DFT results

Calculations on an O atom (bonded to 3 In and 1 Ga; 3.42 Å from the defect) at an O vacancy holding one H (charge -1; as H on metal; the missing O was bonded to 2 Ga and 1 Zn; nearest metals Zn at 1.5 Å, Ga at 1.7 Å, Ga at 2.1 Å, In at 3.3 Å and In at 3.8 Å) in a-InGaZnO4 (low density, 5.24 g/cc) with r2SCAN (remark: not checked against measurements; a learned potential made the glass; metals trap two of the electrons, and in HSE06 such forms are almost never as stable as charge +1; without the cell's charged background, about 0.2 eV higher per unit of positive charge; with the core hole its sign may differ) yield an initial-state contribution to the O 1s binding energy shift from the average over O atoms in the defect-free film of 0.20 eV and an initial-state ΔBE(O 1s) vs. the same atom without the defect of -0.16 eV.
With r2SCAN, we obtain for an O atom (bonded to 4 In; 2.67 Å from the defect) at interstitial H (charge -1; as H on metal; nearest metals In at 1.9 Å, In at 2.0 Å, Ga at 2.8 Å, Ga at 3.2 Å and In at 3.4 Å) in amorphous InGaO_x (In/Ga = 3/1) (remark: not checked against measurements; a learned potential made the glass; usually not the lowest form at this charge; without the cell's charged background, about 0.2 eV higher per unit of positive charge; with the core hole its sign may differ) an initial-state contribution to the O 1s binding energy shift from the average over O atoms in the defect-free film of -0.01 eV and an initial-state ΔBE(O 1s) vs. the same atom without the defect of -0.14 eV.
With r2SCAN, we obtain for an O atom (bonded to 2 In, 1 Ga and 1 Zn; 2.88 Å from the defect) at interstitial H (charge -1; as H on metal; nearest metals In at 1.8 Å, Ga at 2.6 Å, Zn at 2.7 Å, Zn at 2.7 Å and In at 2.7 Å) in amorphous In-Ga-Zn-O (In:Ga:Zn = 2:1:1) (remark: not checked against measurements; a learned potential made the glass; usually not the lowest form at this charge; includes a lasting rearrangement of the glass; without the cell's charged background, about 0.2 eV higher per unit of positive charge; with the core hole its sign may differ) an initial-state contribution to the O 1s binding energy shift from the average over O atoms in the defect-free film of -0.10 eV and an initial-state ΔBE(O 1s) vs. the same atom without the defect of -0.07 eV.
Calculations on an O atom (bonded to 3 In, 1 Ga and 1 Zn; to 2 In and 1 Ga without the defect; 3.64 Å from the defect) at interstitial H (charge -1; as H on metal; nearest metals Ga at 1.7 Å, In at 1.9 Å, Zn at 2.2 Å, Ga at 3.0 Å and In at 3.4 Å) in amorphous In-Ga-Zn-O (In:Ga:Zn = 3:1:2) with r2SCAN (remark: not checked against measurements; a learned potential made the glass; the structure isn't a minimum in HSE06; usually not the lowest form at this charge; without the cell's charged background, about 0.2 eV higher per unit of positive charge; with the core hole its sign may differ) yield an initial-state contribution to the O 1s binding energy shift from the average over O atoms in the defect-free film of 0.44 eV and an initial-state ΔBE(O 1s) vs. the same atom without the defect of -0.19 eV.